DFT results

crystal; space group; case; method; remark; result
Si(100) (2×1) reconstructed surface with every dimer atom capped by one H; -; tetrakis(ethylmethylamido)hafnium adsorbed, 1.18 nm² cell; ωB97M-V//r2SCAN+rVV10; not checked against measurements; molecular adsorption energy (negative if bound) -1.00 eV
SiFI3(a) → SiI3(a) + F(a) on the (110) face of CsCl-prototype RuSi terminated by both Ru and Si; -; -; optB88-vdW//rev-vdW-DF2; "the same calculation in rev-vdW-DF2 missed its lab check; only an estimate, as no saddle converged; further bonds break past the saddle"; "activation barrier relative to the adsorbed reactant 0.44 eV; E_TS relative to the gas-phase reactant -0.69 eV"
WCl* dissociation to W* and Cl* on the Si-terminated (112) surface of tetragonal WSi2; -; -; rev-vdW-DF2; this method puts whole depositions too far uphill; energy change of the surface reaction, each species adsorbed on its own 0.96 eV
gaseous MoBr2(CO)3; -; name: dibromotricarbonylmolybdenum; B2GP-PLYP-D3(BJ)//ωB97X-D3(BJ); "not checked against measurements; a ground state's spin is unsure"; "vertical ionization potential 8.66 eV; first adiabatic ionization energy 8.21 eV; VEA 2.50 eV; EA (adiabatic) 3.33 eV"
Zn–In pair (neutral atoms, isolated); -; lowest electronic state found, classical scattering by the repulsive part of the potential, by centre-of-mass energy; scalar-relativistic ωB97M-V; not checked against measurements; "diffusion cross section at 100 eV 4.45 Å²; diffusion cross section at 300 eV 2.85 Å²; diffusion cross section at 1000 eV 1.54 Å²; diffusion cross section at 3000 eV 0.816 Å²"
amorphous SiO2 with 4.1 OH per nm²; -; reaction O-H* + BuCN → O-(BuCN·H)* (BuCN = pentanenitrile), 1.45 nm² cell; r2SCAN+rVV10; "this method missed its lab check on barriers; a lower path may exist; one patch of a glass that a learned potential made; the slab has a lower form"; "ΔE‡ (from the adsorbed state) 1.80 eV; energy of the transition state with respect to the separated reactants 0.55 eV"
an isolated pair of neutral B and I atoms; -; lowest electronic state found, relative to the separate atoms; scalar-relativistic ωB97M-V; not checked against measurements; "potential energy of interaction with the atoms 0.2 Å apart 5129.1 eV; potential energy of interaction with the atoms 0.25 Å apart 3208.5 eV; potential energy of interaction with the atoms 0.3 Å apart 2116.0 eV; potential energy of interaction with the atoms 0.35 Å apart 1470.3 eV; potential energy of interaction with the atoms 0.4 Å apart 1066.8 eV; potential energy of interaction with the atoms 0.45 Å apart 795.5 eV"
Ti–Rb pair (neutral atoms, isolated); -; lowest electronic state found, relative to the separate atoms; scalar-relativistic MP2; not checked against measurements; "potential energy of interaction with the atoms 1.5 Å apart 19.00 eV; potential energy of interaction with the atoms 1.6 Å apart 13.18 eV; potential energy of interaction with the atoms 1.8 Å apart 6.393 eV; potential energy of interaction with the atoms 2 Å apart 3.335 eV"
the gas-phase ligand exchange MoOF4 + SiH2Cl2 → MoH(O)F3 + SiHCl2F; -; -; transition-state theory with Eckart tunneling on r2SCAN-D4//ωB97X-D3(BJ); not checked against measurements; "log10(k_∞/cm³ molecule⁻¹ s⁻¹) at 100 °C -25.0; log10(k_∞/cm³ molecule⁻¹ s⁻¹) at 200 °C -22.9; log10(k_∞/cm³ molecule⁻¹ s⁻¹) at 300 °C -21.4; log10(k_∞/cm³ molecule⁻¹ s⁻¹) at 400 °C -20.4"
the reaction MoO(OH)* → MoO2* + H* on Si-terminated Mo5Si3(110); -; -; harmonic transition-state theory on RPBE//rev-vdW-DF2; -; "log10(k_f/s⁻¹) at 200 °C 1.8; log10(k_f/s⁻¹) at 300 °C 3.7; log10(k_f/s⁻¹) at 400 °C 5.0; log10 of the backward rate constant in site⁻¹ s⁻¹ at 300 °C and unit coverages 0.9"
clean W(110) surface; -; "reaction Hf(OtBu)4 → Hf(OtBu)3* + OtBu* (Hf(OtBu)4 = tetrakis(tert-butoxo)hafnium) at a full inhibitor layer of ethanol (bound by EtOH → C2H5O* + ½ H2; 6.7 per nm²), 1.48 nm² cell, gas at 10 Pa"; transition-state theory on rev-vdW-DF2//r2SCAN+rVV10; "not checked against measurements; from a constrained structure, not a true saddle; the final products' energy is unknown; with estimated vibrations"; "base-10 logarithm of the per-site net rate in s⁻¹ at 150 °C, assuming no competing reactions -85.8; base-10 logarithm of the per-site net rate in s⁻¹ at 250 °C, assuming no competing reactions -70.8; base-10 logarithm of the per-site net rate in s⁻¹ at 350 °C, assuming no competing reactions -60.6"
the reaction CO* → C* + O* on N/Ti-terminated TiN(100); -; -; r2SCAN+rVV10//rev-vdW-DF2; the same calculation in rev-vdW-DF2 missed its lab check; "activation barrier relative to the adsorbed reactant 1.53 eV; E_TS relative to the gas-phase reactant 0.59 eV"
sphalerite-type GaN with Zn and Ti occupying 25% and 25% of the cation sublattice, respectively; -; stress-free, one quasi-random Ga24Zn12Ti12N48 cell; HSE06 on r2SCAN+rVV10 geometries; this method missed its lab check; computed VBM–CBM gap (counting any defect levels) 2.1 eV
GaAs; No. 216; Mn_Ga at the ESF on the (111) plane, charge -1; r2SCAN (VASP); -; "manganese Bader net charge at the nearest site to the fault plane 0.9 e; closest manganese–arsenic contact at the position nearest the plane of the fault 2.491 angstrom; Mn off-site displacement (site nearest the fault plane) 0.01 angstrom; Bader charge of Mn far from the fault 0.9 e; shortest Mn–As bond length far from the fault 2.485 angstrom; off-site shift Δr(Mn) at a site remote from the fault 0.01 angstrom"
electron-attachment-induced cleavage of vapor-phase GaCl(OH) into neutral Ga(OH) and the atomic chlorine anion; -; -; B2GP-PLYP-D3(BJ)//ωB97X-D3(BJ); not checked against measurements; minimum energy thermochemically required for the reaction at 0 K -1.39 eV
zinc-blende SiGe; F-43m; Cu on Si's site, an ordered alloy, charge -2, spin 1/2, about Cs symmetry, nucleus: Si with 4 Ge at 2.41 Å, 2.41 Å from the atom with the most spin, mean of 2 alike; DD-PBE0 on HSE06 geometries; -; integrated spin magnetization in the atom's Voronoi volume 0.033 electrons
clean Ru(0001) surface; -; "HfCl4 adsorbed on a full inhibitor layer of ethanol (bound by EtOH → C2H5O* + ½ H2; 5.7 per nm²), 1.57 nm² cell, gas at 10 Pa"; transition-state theory on rev-vdW-DF2//r2SCAN+rVV10; "not checked against measurements; it binds more strongly between the inhibitors; with estimated vibrations"; log10 θ_eq of the intact molecule at 250 °C, neglecting reactions -12.0
β-Ga2O3; C2/m; C on O's site next to N on O's site, charge 0, spin 1/2, on the O site with 3 Ga at a mean 1.87 Å and the O site with 3 Ga at a mean 1.87 Å, about Cs symmetry, nucleus: Ga with 5 O at 1.95 to 2.21 Å and 1 C at 2.01 Å, 2.01 Å from the atom with the most spin; PBEsol on HSE06 geometries; this charge is never the stable one; "nuclear quadrupole coupling constant (NQCC) of gallium-69 -40.6 MHz; integrated spin magnetization in the atom's Voronoi volume -0.001 electrons"
the reaction SiClI3* → SiI3* + Cl* on Si-terminated C54-TiSi2(111); -; -; r2SCAN+rVV10//rev-vdW-DF2; "the same calculation in rev-vdW-DF2 missed its lab check; only an estimate, as no saddle converged"; "activation barrier relative to the adsorbed reactant 0.48 eV; E_TS relative to the gas-phase reactant -0.20 eV"
monoclinic ZrO2; No. 14; fluorine on the oxygen site adjacent to germanium on the zirconium site, charge +1, on the O site with 3 Zr at 2.05 to 2.16 Å, atom: Ge with 5 O at 1.83 to 1.93 Å and 1 F at 2.39 Å, part of the defect; PBEsol ΔSCF on r2SCAN geometries; such values missed their lab check; ΔE_B(Ge 2p) relative to Ge_Zr (q = 0) 0.41 eV
monoclinic HfO2; No. 14; carbon on the oxygen site adjacent to copper in an interstitial position, charge 0, at a 4-fold site of O, C1 symmetry; HSE06 at r2SCAN's lattice; -; bond length r(C–Cu) in the defect centre 1.875 angstrom
He–Se pair (neutral atoms, isolated); -; lowest electronic state found, relative to the separate atoms; scalar-relativistic ωB97M-V; not checked against measurements; "potential energy of interaction with the atoms 0.7 Å apart 56.09 eV; potential energy of interaction with the atoms 0.8 Å apart 32.95 eV; potential energy of interaction with the atoms 0.9 Å apart 19.59 eV; potential energy of interaction with the atoms 1 Å apart 11.86 eV; potential energy of interaction with the atoms 1.1 Å apart 7.389 eV; potential energy of interaction with the atoms 1.2 Å apart 4.796 eV"
the gas-phase dissociation Co(iPr-amd)⁻ → Co + iPr-amd⁻; -; iPr-amd: N,N'-diisopropylacetamidinato; ωB97M-V//ωB97X-D3(BJ); "not checked against measurements; a ground state's spin is unsure"; ΔE_diss(0 K) 1.78 eV
isolated copper adatom on the (111) surface of rhodium subjected to 1.5% tensile biaxial strain; -; -; r2SCAN+rVV10; "not checked against measurements; the slab's magnetism may be an artefact"; E_a for hopping along the fast-diffusion direction 0.124 eV
bond scission of adsorbed CH3CH(CH2)OH that gives CH3C(CH2)OH* and H* on iridium (111); -; -; rev-vdW-DF2; this method missed its lab check; activation barrier relative to the adsorbed reactant 0.45 eV
gas-phase dissociative electron attachment e⁻ + Ti(NH2)(NMe2)2 → Ti(NH2)(NMe2) + NMe2⁻; -; -; ωB97M-V//ωB97X-D3(BJ); "not checked against measurements; a structure keeps a stray imaginary mode"; minimum energy thermochemically required for the reaction at 0 K 3.07 eV
the gas-phase dissociative ionization e⁻ + GeCl2(NH2)2 → GeCl2(NH2) + NH2⁺ + 2 e⁻; -; -; r2SCAN-D4//ωB97X-D3(BJ); not checked against measurements; minimum energy thermochemically required for the reaction at 0 K 14.41 eV
rhombohedral BaTiO3; -; fluorine on the oxygen site; r2SCAN; -; "unpaired electron number in the q = +1 state 0.0; unpaired electron number in the q = 0 state 1"
reaction Ti(C6H6)* → Ti* + C6H6* on Si-terminated TiSi(210) (axes b < c < a); -; -; RPBE//rev-vdW-DF2; no saddle was found on the path; activation energy along the proposed path, from the adsorbed reactant 1.52 eV
dysprosium-doped HfO2 in the polar Pca2_1 phase, Dy on 12.5% of cation sites with compensating V_O on 3.12% of O sites; -; stress-free, one quasi-random Hf28Dy4O62 cell, single domain, axis 1 the long one and 3 along the polarization as counted from fluorite; r2SCAN+rVV10; not checked against measurements; "33 component of the piezoelectric stress tensor e -0.75 C m⁻²; 31 component of the piezoelectric stress tensor e -0.13 C m⁻²; 32 component of the piezoelectric stress tensor e -1.07 C m⁻²; 15 component of the piezoelectric stress tensor e 0.24 C m⁻²; 24 component of the piezoelectric stress tensor e 0.66 C m⁻²"
amorphous indium gallium oxide with an atomic In:Ga ratio of 1:5; -; "O atom (neighbours Ga at 1.82 Å (which has 4 O), Ga at 1.83 Å (4 O), In at 2.14 Å (4 O); 5.56 Å from the defect) at an O vacancy holding one H (charge 0; as H on metal; the missing O was bonded to 1 In and 2 Ga; nearest metals Ga at 1.8 Å, In at 2.1 Å, Ga at 2.7 Å, Ga at 3.5 Å and Ga at 3.6 Å)"; r2SCAN; "a learned potential made the glass; it may ionize in a larger cell; this form is never the stable one in HSE06"; "s-like net spin within the atom's PAW radius 0.017 electrons; n_p↑ − n_p↓ within the atomic PAW sphere 0.026 electrons"
rutile GeO2; P42/mnm; vacancy of O, charge +2; r2SCAN; -; atoms-in-molecules (AIM) charge of one oxygen atom 3.9 Å from the defect's center -1.31 e